DFT results

TiTe3 in P21/m / r²SCAN+D4 / shear modulus 15 GPa / Young's modulus (Y) 38 GPa
B20 RuGe in P213 / DFT-r2SCAN / r2SCAN Boltzmann-transport lattice thermal conductivity κl along the best-conducting direction at room temperature 8.93 W/m-K / ratio of polycrystalline to single-crystal lattice thermal conductivity for 50 nm grains at room temperature in r2SCAN 55.9 %
Ac₂MgO₂ in I4/mmm / r²SCAN, with independent particles / 365 nm k value of the film 1.49 / 365 nm refractive index (RI) of the film 1.42
Y3Mg2Cu3 in P63/mcm / DFT-r2SCAN / shear modulus 25 GPa / Young's modulus (Y) 65 GPa
MgTiN₂ in P2/c, temperature: 300 / Boltzmann equation in r²SCAN / lattice thermal conductivity (κxx + κyy + κzz)/3 at room temperature in r2SCAN 5.56 W/m-K / lattice thermal conductivity along the least conductive direction at room temperature (BTE, r2SCAN) 3.85 W/m-K / ratio of maximum to minimum directional lattice thermal conductivity at room temperature from the Boltzmann transport equation with the r2SCAN functional 1.80 / mean relative phonon linewidth at room temperature (BTE, r2SCAN) 5.60 % / coherence fraction κC/(κP + κC) at room temperature from r2SCAN BTE calculations 13.05 %
V₂SiO₄ in Fd3̄m / r²SCAN+U with independent particles and r²SCAN+U's gap, where absorption reaches 1 per μm / photon energy at α = 1 × 10⁴ cm⁻¹ 2.45 eV
KIn₅S₈ in C2/m / r²SCAN+rVV10 / mass density 4.40 g cm⁻³ / energy relative to competing phases -6 meV per atom / E_coh 3.66 eV/atom
B2 FeCo in Pm-3m / DFT-PBEsol / electron-phonon resistivity at room temperature along the direction of highest conductivity 2.44 μΩ-cm / mean spin polarisation of the phonon-limited current 94 % / magnitude of the mean phonon-limited current spin polarization 94 % / highest spin polarisation of the phonon-limited conductivity along any direction 94 %
ordered V₅Ge₁.₅Si₁.₅ in Fmm2, wavelength: 800, thickness: 10 / DFT-PBEsol / CIELAB b* 2 / CIELAB chroma 2 / planar-surface αs 41 % / visible light transmittance of a film 10 nm thick 19 % / bandwidth of hyperbolic dispersion 0.00 eV / reflectance contrast between polarisations at 800 nm 0 points
Sc3Te2Se2 in C2/m, gap: HSE06 / Meep, on r²SCAN+rVV10 / mask's best-focus shift between two pitches 6.2 nm / contrast for dense lines and spaces on the mask 98.5 %
CsCl-type CaPd in Pm3̄m / DFT-r2SCAN / bulk modulus K 61 GPa
CsCuHfTe3 in P21/m / DFT-r2SCAN / V/N 33.8 Å^3/atom
Ca2V3O8 in C2/m / r²SCAN+U (remark: without scattering by spins) / r2SCAN+U phonon thermal conductivity in the a direction at room temperature from Boltzmann transport theory 5.49 W/m-K / lattice contribution to the thermal conductivity along b at room temperature (Peierls–Boltzmann equation, r2SCAN with a Hubbard U correction) 5.52 W/m-K / κph ∥ c (300 K, BTE, r2SCAN with Hubbard U) 6.23 W/m-K / largest eigenvalue of κ_lat (r2SCAN+U, phonon BTE, T = 300 K) 6.37 W/m-K / orientation-averaged κph at room temperature with all elements monoisotopic (Boltzmann transport, r2SCAN with a Hubbard U correction) 5.80 W/m-K
c-boron phosphide(111) surface / r²SCAN+rVV10 (remark: may be polar) / surface energy 2.94 J/m2
Ga2Ti5N3 in R-3m / DFT-r2SCAN / E_form -1.44 eV/atom
Ti₃TaC₄ in Cmmm / DFT-r2SCAN / V/N 10.4 Å^3/atom